Computed values

Hf5ZrO6 in P-6, #174 / MACE-MPA-0 (machine-learned potential) / bulk modulus K 168 GPa
Sn2SSe2Te in P3m1 / rVV10 / bulk modulus K 32 GPa
SrZn2P2 in I4/mmm / GGA-PBEsol / bulk modulus K 64 GPa
Zr4AlC2Sb in P-6m2 / GGA-PBEsol / bulk modulus K 137 GPa
BeCdHgS3 in P3m1, #156 / PET-OMat-S (machine-learned potential) / bulk modulus K 58 GPa
AgPtCu4 in F-43m / PET-OMAD-S (machine-learned potential) / bulk modulus K 169 GPa
In3SnGe2Sb3 in R3, #146 / GGA-PBEsol / bulk modulus K 45 GPa
SrCaMgTe3 in C2/c, #15 / CAM-B3LYP / bulk modulus K 40 GPa